First-principles data

According to LDA, monoclinic P21/c ZrO2 co-doped with Ca (6.25%) and Ta (12.5%) on the cation sublattice (fully relaxed, single Zr26Ta4Ca2O64 SQS) (remark: not checked against measurements) has an energy relative to the polar Pca21 phase of -51.1 meV per formula unit.